La₄PTe₃ (C2/m) / HSE06 / theoretical bandgap energy: 0.00 eV
NbCo3Al2 (P4/mmm) / r2SCAN+rVV10 / theoretical bandgap energy: 0.00 eV
Hf₄NiPd₇Sn₄ (P-43m) / BEEF-vdW / theoretical bandgap energy: 0.00 eV
NiTi (Pnma) / r²SCAN / theoretical bandgap energy: 0.00 eV; vs measured: NiTi (austenite, Pm-3m): band gap 0 eV (metallic, no gap)
TaIrSi (Pnma) / HSE06 / theoretical bandgap energy: 0.00 eV
SrAu2AgAl2 (P-3m1) / r2SCAN+rVV10 / theoretical bandgap energy: 0.00 eV
V₂Ru (P-3m1), (10-10) surface plane, 10.7-Å-thick slab / PBEsol+DMFT / theoretical bandgap energy: 0.00 eV
AuAg₄, (110)-cut slab, film thickness ~9 Å, {210}-oriented with respect to the parent cubic axes, Cu in place of the outermost Ag / HSE06 / theoretical bandgap energy: 0.00 eV
LiSbF6 (R-3) / HSE06 / theoretical bandgap energy: 7.66 eV
Mo8Rh4AlNi3 (I4/mmm) / HSE06 / theoretical bandgap energy: 0.00 eV
RaMg₂S₃ (Immm), (010) surface plane, 13.0-Å-thick slab / PBEsol / theoretical bandgap energy: 1.94 eV
Cu2HgSnTe4 (Fmm2) / HSEsol / theoretical bandgap energy: 0.30 eV